Computed values

SevenNet-0 (machine-learned potential) predicts that Tl3NbSe4 (space group I-43m) (-1% biaxial strain in the (110) plane) has an atomic volume of 32.4 A^3/atom.
MACE-MPA-0 (machine-learned potential) predicts that tetragonal Pb<sub>2</sub>TiTaO<sub>6</sub> (space group P4/mmm, No. 123) (+0.8% strain applied along the [110] axis) has an atomic volume of 13.3 A^3/atom.
GW (G₀W₀@PBE) predicts that hexagonal InHfN<sub>2</sub>F (space group P-6m2, No. 187) has a calculated band gap of 1.07 eV.
PET-OMat-S (machine-learned potential) predicts that orthorhombic HFeSe<sub>2</sub> (space group Pnnm, No. 58) has an atomic volume of 14.1 A^3/atom.